Computed values

## LiClO4·3H2O(10-10) surface (space group P63mc), terminated by 2 O, with ClOH2 beneath, from the bulk band edges
HSE06 hybrid DFT results
ionization energy: 9.14 eV

## barite (barium sulphate), Na(Ba), under the most favorable growth conditions for the defect
r²SCAN with HSE06 band edges results
remark: further charges may be stable
ΔE_f(q = 0) with the Fermi energy at the VBM: 1.24 eV
ΔE_f(q = -1) with the Fermi energy at the VBM: 2.93 eV

## C16H15NO3S2 (space group P-1), F on O's site, site 2i at 0.31 0.59 0.28, in equilibrium with the phases into which the crystal would decompose
r²SCAN+rVV10 with HSE06 band edges results
defect formation energy at mid-gap: 1.68 eV

## TiSe3 (space group P21/m), (001) surface, ending in 2 Se over Ti, from the bulk band edges
HSE06 hybrid DFT results
ionization energy: 5.20 eV

## In2AlN3 (space group Cmc21), V(Al), Δμ from equilibrium with the host's decomposition products
r²SCAN with HSE06 band edges results
remark: further charges may be stable
ΔE_f(q = +3) with the Fermi energy at the VBM: 1.95 eV
ΔE_f(q = +2) with the Fermi energy at the VBM: 3.06 eV
ΔE_f(q = +1) with the Fermi energy at the VBM: 4.56 eV
ΔE_f(q = -1) with the Fermi energy at the VBM: 8.50 eV
ΔE_f(q = -2) with the Fermi energy at the VBM: 10.56 eV
ΔE_f(q = -3) with the Fermi energy at the VBM: 13.08 eV

## La(CO3)F (space group P-62m), F vacancy
HSE06 hybrid DFT results
remark: The perfect crystal gains by a distortion that a defect or a carrier set off in another calculation, so it is probably unstable at 0 K, and these numbers are for the undistorted form; From another starting structure this defect rearranged the whole cell, so a lower form exists, its energies are upper limits, and its levels may be wrong
transition level ε(0/+1) measured from the VBM: 4.95 eV
donor ionization energy (0/+1): 1.89 eV
acceptor ionization energy (-1/0): 5.86 eV
transition level ε(-1/0) measured down from the CBM: 0.98 eV

## MgHgZn2Se4 (space group I-42m), Al on Zn's site
r²SCAN+rVV10 with HSE06 band edges results
transition level ε(0/+1) measured from the VBM: 1.96 eV
donor ionization energy (0/+1): 0.02 eV

## CuAu-type In0.5Ga0.5As, V(As), ordered alloy phase
HSE06 hybrid DFT results
total magnetisation (charge state +1): 0 Bohr magnetons